| Crystal | Space group | Theory | Bulk modulus [GPa] |
|---|---|---|---|
| chalcopyrite CdSiAs2 | I-42d | DFT-PBEsol | 67 |